DFT results

clean Ru(0001) surface, reaction C11H19O2* + H2O → Hthd + OH* at a full inhibitor layer of 2,2,6,6-tetramethyl-3,5-heptanedione (enol) (bound by Hthd → C11H19O2* + ½ H2; 1.9 per nm²), cell footprint 1.57 nm² / r2SCAN+rVV10 (remark: the reference surface relaxed to a lower form) / lower bound on the imaginary frequency along the reaction coordinate at the transition state: 82 1/cm / ZPE correction to the transition-state energy, relative to the separated reactants: 0.07 eV
bare Mo(110), reaction C3H9Si* + H2 → C3H10Si + H* at a full inhibitor layer of (diethylamino)trimethylsilane (bound by SiMe3(NEt2) → C4H10N* + SiC3H9*; 1.3 per nm²), 1.54 nm² cell / r2SCAN+rVV10 (remark: the saddle may be that of another motion) / lower bound on the imaginary frequency along the reaction coordinate at the transition state: 272 1/cm / ZPE correction to the transition-state energy, relative to the separated reactants: 0.11 eV
amorphous Al2O3 with 7.2 OH/nm², reaction C4H10O3P* + H2O → BuPO3H2 + OH* at a full inhibitor layer of butylphosphonic acid (bound by BuPO3H2 + OH* → PC4H10O3* + H2O; 5.4 per nm²), cell footprint 1.11 nm² / r2SCAN+rVV10 (remark: one patch of a glass that a learned potential made; the reference surface relaxed to a lower form; the slab has a lower form) / lower bound on the imaginary frequency along the reaction coordinate at the transition state: 144 1/cm / ZPE correction to the transition-state energy, relative to the separated reactants: 0.07 eV